DFT results

wurtzite-type GaN with calcium substituted on 8.33% and hafnium on 8.33% of the cation sites, zero stress, single Ga40Ca4Hf4N48 SQS, homogeneous polarization switching via the nonpolar h-BN-like phase
functional: GGA-PBEsol
remark: not checked against measurements
energy barrier to polarisation reversal, ΔE_b: 317.9 meV per formula unit
ΔE(reversed − initial), same dopant site occupancy: 12.4 meV per formula unit
P_s along c (ΔP/2): 123.4 μC/cm²

wurtzite-type GaN with scandium on 50% of the cation sites, filling adjoining basal planes sequentially, stress: 0, cell: Ga24Sc24N48, polarization reversal path: lowest found without constraints, formula units switched: 48
functional: LDA
remark: not checked against measurements
energy barrier to polarisation reversal, ΔE_b: 74.6 meV per formula unit

polar o-HfO2 with 6.25% of the cations replaced by Mg and 3.12% of the O sites left vacant as compensation, fully relaxed, one Hf30Mg2O62 SQS, lowest unconstrained polarization switching pathway found for 32 f.u.
functional: r²SCAN
remark: not checked against measurements
energy barrier to polarisation reversal, ΔE_b: 39.3 meV per formula unit

wurtzite Al0.67Sc0.33N with Y on 8.33% of the cation sites, (0001) film at -3% biaxial strain, one quasi-random Al28Sc16Y4N48 cell, lowest unconstrained path found for polarization reversal in 48 formula units
functional: GGA-PBEsol
remark: not checked against measurements
energy barrier to polarisation reversal, ΔE_b: 66.7 meV per formula unit

wurtzite Al0.75Sc0.25N with Gd on 4.17% of the cation sites, stress-free, one quasi-random Al34Sc12Gd2N48 cell, lowest unconstrained path found for polarization reversal in 48 formula units
functional: r2SCAN+rVV10
remark: not checked against measurements
energy barrier to polarisation reversal, ΔE_b: 72.1 meV per formula unit

wz-ZnO with a cation-site Mg concentration of 50%, (0001) film, equibiaxial strain +1%, one SQS realization (Zn24Mg24O48), lowest unconstrained path found for polarization switching in 48 f.u.
functional: HSE06 on r2SCAN+rVV10 geometries
remark: not checked against measurements
energy barrier to polarisation reversal, ΔE_b: 48.5 meV per formula unit

polar orthorhombic (Pca2_1) ZrO2, La on 3.12% of cation sites, Ga on 3.12% of cation sites, compensating O vacancies on 1.56% of O sites, zero pressure, single Zr30LaGaO63 SQS realization, uniform (no nucleation or domain walls) switching through the tetragonal phase
functional: HSE06 on r2SCAN+rVV10 geometries
remark: not checked against measurements
energy barrier to polarisation reversal, ΔE_b: 19.1 meV per formula unit

orthorhombic Pca2₁ Hf0.5Zr0.5O2, (001) film, -2% biaxial strain, Hf16Zr16O64 SQS cell, homogeneous polarization switching via Pbcm with O crossing the cation planes
functional: GGA-PBEsol
remark: not checked against measurements
energy barrier to polarisation reversal, ΔE_b: 148.5 meV per formula unit
P_s along c (ΔP/2): 65.7 μC/cm²

wurtzite Al0.83Sc0.17N with Y on 16.7% of the cation sites, stress-free, one quasi-random Al32Sc8Y8N48 cell, lowest unconstrained path found for polarization reversal in 48 formula units
functional: LDA
remark: not checked against measurements
energy barrier to polarisation reversal, ΔE_b: 49.1 meV per formula unit

Hf0.5Zr0.5O2:(Sc,Ta) in the polar Pca2₁ phase, on 12.5% and 12.5% of cation sites respectively, 0 GPa, one Hf12Zr12Sc4Ta4O64 quasirandom supercell, spatially uniform +P to −P switching, cross-plane oxygen motion through Pbcm
functional: r2SCAN+rVV10
remark: not checked against measurements
energy barrier to polarisation reversal, ΔE_b: 141.1 meV per formula unit
ΔE(reversed − initial), same dopant site occupancy: 0.6 meV per formula unit
P_s along c (ΔP/2): 67.9 μC/cm²

wz-AlN with a cation-site Y concentration of 50%, zero stress, single Al24Y24N48 SQS, homogeneous polarization switching via the nonpolar h-BN-like phase
functional: r2SCAN+rVV10
remark: not checked against measurements
energy barrier to polarisation reversal, ΔE_b: 144.5 meV per formula unit
ΔE(reversed − initial), same dopant site occupancy: 13.6 meV per formula unit

wurtzite GaN with B on 8.33% of the cation sites, (0001) film at -1% biaxial strain, one quasi-random Ga44B4N48 cell, uniform polarization reversal through the layered hexagonal structure
functional: r²SCAN
remark: not checked against measurements
energy barrier to polarisation reversal, ΔE_b: 502.7 meV per formula unit
ΔE(reversed − initial), same dopant site occupancy: -0.1 meV per formula unit

polar orthorhombic (Pca2_1) Hf0.5Zr0.5O2, Al on 12.5% of cation sites, Ce on 6.25% of cation sites, compensating O vacancies on 3.12% of O sites, fully relaxed, one Hf13Zr13Al4Ce2O62 SQS, lowest unconstrained polarization switching pathway found for 32 f.u.
functional: r²SCAN
remark: not checked against measurements
energy barrier to polarisation reversal, ΔE_b: 54.7 meV per formula unit

wz-Al0.67Sc0.33N with a cation-site Lu concentration of 16.7%, zero stress, single Al24Sc16Lu8N48 SQS, homogeneous polarization switching via the nonpolar h-BN-like phase
functional: GGA-PBEsol
remark: not checked against measurements
energy barrier to polarisation reversal, ΔE_b: 36.6 meV per formula unit
ΔE(reversed − initial), same dopant site occupancy: 0.2 meV per formula unit
P_s along c (ΔP/2): 84.2 μC/cm²

vacancy-compensated Zn-doped wurtzite AlN (Zn on 18.8% of cation sites, vacancies on 6.25% of N sites), fully relaxed, one Al39Zn9N45 SQS, lowest unconstrained polarization switching pathway found for 48 f.u.
functional: GGA-PBEsol
remark: not checked against measurements
energy barrier to polarisation reversal, ΔE_b: 74.8 meV per formula unit

ZrO2:(Y,Ta) in the polar Pca2₁ phase, on 6.25% and 6.25% of cation sites respectively, (001) film, equibiaxial strain -2%, one SQS realization (Zr28Y2Ta2O64), lowest unconstrained path found for polarization switching in 32 f.u.
functional: r²SCAN
remark: not checked against measurements
energy barrier to polarisation reversal, ΔE_b: 31.1 meV per formula unit

polar o-Hf0.5Zr0.5O2 with 6.25% of the cations replaced by Al and 1.56% of the O sites left vacant as compensation, (111) film, equibiaxial strain -1%, one SQS realization (Hf15Zr15Al2O63), lowest unconstrained path found for polarization switching in 32 f.u.
functional: LDA
remark: not checked against measurements
energy barrier to polarisation reversal, ΔE_b: 23.4 meV per formula unit

ZrO2 (Pca2₁) doped with Te at 3.12% of the cation sublattice, zero pressure, single Zr31TeO64 SQS realization, uniform (no nucleation or domain walls) switching through the tetragonal phase
functional: r²SCAN
remark: not checked against measurements
energy barrier to polarisation reversal, ΔE_b: 50.8 meV per formula unit
ΔE(reversed − initial), same dopant site occupancy: 0.1 meV per formula unit
P_s along c (ΔP/2): 49.7 μC/cm²

wz-AlN with a cation-site Er concentration of 4.17%, fully relaxed, one Al46Er2N48 SQS, lowest unconstrained polarization switching pathway found for 48 f.u.
functional: GGA-PBEsol
remark: not checked against measurements
energy barrier to polarisation reversal, ΔE_b: 83.0 meV per formula unit

polar orthorhombic (space group No. 29) ZrO2 with Y on 6.25% of cation sites, compensating V_O on 1.56% and uncompensated V_O on 3.12% of O sites, zero pressure, single Zr30Y2O61 SQS realization, uniform (no nucleation or domain walls) switching through the tetragonal phase
functional: LDA
remark: not checked against measurements
energy barrier to polarisation reversal, ΔE_b: 46.4 meV per formula unit
ΔE(reversed − initial), same dopant site occupancy: 32.9 meV per formula unit
P_s along c (ΔP/2): 51.1 μC/cm²

wz-Al0.67Sc0.33N with a cation-site La concentration of 16.7%, (0001) film, equibiaxial strain -1%, one SQS realization (Al24Sc16La8N48), lowest unconstrained path found for polarization switching in 48 f.u.
functional: LDA
remark: not checked against measurements
energy barrier to polarisation reversal, ΔE_b: 35.3 meV per formula unit

wz-AlN with a cation-site Gd concentration of 33.3%, (0001) film, equibiaxial strain -3%, one SQS realization (Al32Gd16N48), lowest unconstrained path found for polarization switching in 48 f.u.
functional: LDA
remark: not checked against measurements; the path passes a structure below both polar states
energy barrier to polarisation reversal, ΔE_b: 22.3 meV per formula unit

polar orthorhombic (Pca21) ZrO2 with Sr on 3.12% of the cation sites and compensating vacancies on 1.56% of the O sites, (001) film at +1% biaxial strain, one quasi-random Zr31SrO63 cell, lowest unconstrained path found for polarization reversal in 32 formula units
functional: LDA
remark: not checked against measurements
energy barrier to polarisation reversal, ΔE_b: 34.6 meV per formula unit

polar o-HfO2 with 3.12% of the cations replaced by Ba and 1.56% of the O sites left vacant as compensation, (111) film, -1% biaxial strain, Hf31BaO63 SQS cell, homogeneous polarization switching via Pbcm with O crossing the cation planes
functional: r²SCAN
remark: not checked against measurements
energy barrier to polarisation reversal, ΔE_b: 163.2 meV per formula unit
ΔE(reversed − initial), same dopant site occupancy: -2.3 meV per formula unit
P_s along c (ΔP/2): 65.1 μC/cm²

vacancy-compensated ZrO2:Y (space group Pca21, 6.25 at.% Y on a cation basis, 1.56% of O sites empty, dopants filling neighboring cation planes ⊥ c in turn), zero stress, Zr30Y2O63 supercell, homogeneous switching via Pbcm with O atoms crossing the cation planes
functional: LDA
remark: not checked against measurements
energy barrier to polarisation reversal, ΔE_b: 143.9 meV per formula unit
ΔE(reversed − initial), same dopant site occupancy: -0.1 meV per formula unit
P_s along c (ΔP/2): 72.2 μC/cm²

polar orthorhombic (Pca21) ZrO2 with Ti on 6.25% of the cation sites, (001) film at -1% biaxial strain, one quasi-random Zr30Ti2O64 cell, uniform polarization reversal with the polar and spacer layers swapping roles
functional: GGA-PBEsol
remark: not checked against measurements
energy barrier to polarisation reversal, ΔE_b: 41.9 meV per formula unit
ΔE(reversed − initial), same dopant site occupancy: 0.0 meV per formula unit
P_s along c (ΔP/2): 58.0 μC/cm²

wurtzite GaN with Gd on 8.33% of the cation sites, (0001) film at -3% biaxial strain, one quasi-random Ga44Gd4N48 cell, lowest unconstrained path found for polarization reversal in 48 formula units
functional: GGA-PBEsol
remark: not checked against measurements
energy barrier to polarisation reversal, ΔE_b: 101.3 meV per formula unit

ZrO2 (Pca2₁) doped with Ce at 6.25% of the cation sublattice, (111) film, equibiaxial strain +2%, one SQS realization (Zr30Ce2O64), lowest unconstrained path found for polarization switching in 32 f.u.
functional: HSE06 on r2SCAN+rVV10 geometries
remark: not checked against measurements
energy barrier to polarisation reversal, ΔE_b: 15.0 meV per formula unit

polar orthorhombic (Pca21) ZrO2 with Al on 6.25% of the cation sites and compensating vacancies on 1.56% of the O sites, (111) film at +2% biaxial strain, one quasi-random Zr30Al2O63 cell, uniform polarization reversal with oxygen crossing the cation planes, through Pbcm
functional: r²SCAN
remark: not checked against measurements; the polar phase is strongly distorted
energy barrier to polarisation reversal, ΔE_b: 160.4 meV per formula unit
ΔE(reversed − initial), same dopant site occupancy: 14.0 meV per formula unit
P_s along c (ΔP/2): 81.8 μC/cm²

charge-compensated Mo-doped polar orthorhombic HfO2 (Pca2_1) with Mo on 12.5% and vacancies on 6.25% of the cation sites, zero pressure, single Hf26Mo4O64 SQS realization, uniform (no nucleation or domain walls) switching through the tetragonal phase
functional: GGA-PBEsol
remark: not checked against measurements; the tetragonal structure is distorted
energy barrier to polarisation reversal, ΔE_b: 82.7 meV per formula unit
ΔE(reversed − initial), same dopant site occupancy: 37.8 meV per formula unit
P_s along c (ΔP/2): 41.3 μC/cm²

polar orthorhombic (Pca2_1) HfO2, La on 3.12% of cation sites, Gd on 3.12% of cation sites, compensating O vacancies on 1.56% of O sites, 0 GPa, one Hf30LaGdO63 quasirandom supercell, spatially uniform +P to −P switching, cross-plane oxygen motion through Pbcm
functional: r²SCAN
remark: not checked against measurements
energy barrier to polarisation reversal, ΔE_b: 163.0 meV per formula unit
ΔE(reversed − initial), same dopant site occupancy: -4.6 meV per formula unit
P_s along c (ΔP/2): 67.6 μC/cm²

polar o-HfO2 with 6.25% of the cations replaced by Al and 1.56% of the O sites left vacant as compensation, (001) film, -3% biaxial strain, Hf30Al2O63 SQS cell, homogeneous polarization switching via Pbcm with O crossing the cation planes
functional: HSE06 on r2SCAN+rVV10 geometries
remark: not checked against measurements
energy barrier to polarisation reversal, ΔE_b: 136.0 meV per formula unit